Calculated properties

compound  symmetry  theory  result
tetragonal ZnHgCd₂Te₄  P4̄m2  r²SCAN  formation enthalpy -0.5 eV/atom
tetragonal In₂CdSiN₄  I4̄2m  DSH  calculated minimum direct energy gap 2.232 eV